a-InGaZnO4 (cooling rate 270 K/ps), O atom (bonded to 2 In, 1 Ga and 1 Zn; 2.81 Å from the defect) at an O vacancy (charge +2; the missing O was bonded to 1 In, 1 Ga and 1 Zn; nearest metals Zn at 2.0 Å, In at 2.3 Å, Ga at 2.5 Å, Zn at 3.1 Å and In at 3.3 Å); DFT (r2SCAN) (remark: such values missed their lab check; a learned potential made the glass); ¹⁷O C_Q: -2.85 MHz; electric field gradient asymmetry parameter: 0.21